| Compound | Space group | System | observed | Theory | Result |
|---|---|---|---|---|---|
| LaScPd2Ga2 | P-3m1 | - | - | DFT-LDA | theoretical band gap 0.0 eV |
| gold copper indium oxide (AuCuIn2O4) | P-6m2 | under 4 GPa | - | PBEsol+D3(BJ) | volume 14 Å³ per atom |
| Na2InGaH4 | Amm2 | +2.4% uniaxial strain along [001] | - | GW (G₀W₀@r2SCAN) | theoretical band gap 1.9 eV |
| Y4AlGa3O12 | P-1 | - | - | DFT (PBEsol) | transverse speed of sound in a polycrystal 3.934 km/s; elastic Debye temperature 592.6 K |
| LaHf2Zn3In6 intermetallic | C2/m | - | - | rev-vdW-DF2 | density of states within about 0.4 eV of the Fermi level 0.384 states/eV per atom |
| barium strontium hafnium sulfide (Ba3SrHf2S8) | C2 | - | - | PET-OMat-S (machine-learned potential) | volume 31 Å³ per atom |
| MgInCu4 intermetallic | F-43m | - | - | DFT-LDA | volume 13 Å³ per atom |
| 2H-WSe2 | - | - | formation enthalpy = -185.3 kJ/mol (298 K) | optB88-vdW | formation energy -0.5 eV per atom |
| calcium lead telluride (CaPb2Te3) | Immm | - | - | DFT (PBEsol) | formation energy -0.8 eV per atom |
| SrPbF6 | Fm-3m | - | - | r2SCAN meta-GGA | mean electron effective mass 0.99 electron masses |
| TeSePtS6 | Cm | - | - | r2SCAN+D3(BJ) | volume 22 Å³ per atom |
| Na2In3Br2Cl3 | Cm | - | - | r2SCAN+SOC | volume 30 Å³ per atom |
| TiNbNi2Zn2 intermetallic | P-3m1 | - | - | DFT-LDA | volume 13 Å³ per atom |
| Hf4PdGa intermetallic | I422 | - | - | DFT (PBEsol) | elastic constant C33 174.4 GPa; elastic constant C44 45.10 GPa; Drude plasma energy (mean over directions) 2.835 eV; Drude plasma energy (in the basal plane) 2.047 eV; Drude plasma energy (along c) 3.967 eV; resistivity times mean free path, ρλ (mean over directions) 16.97 10⁻¹⁶ Ω m² |
| ScSb2O4Cl | P4/mmm | - | - | SCAN+rVV10 | hole mass (harmonic mean over directions) 0.706 m_e |
| SnZn2SiAs4 | I-4 | - | - | r2SCAN meta-GGA | lowest optical phonon at the zone centre (negative if imaginary) 72.86 cm⁻¹; mean lattice thermal conductivity at 300 K 15.05 W/(m K); lattice thermal conductivity across the c axis at 300 K 15.04 W/(m K); lattice thermal conductivity along the c axis at 300 K 15.07 W/(m K); mean lattice thermal conductivity at 300 K with a single isotope of each element 15.54 W/(m K) |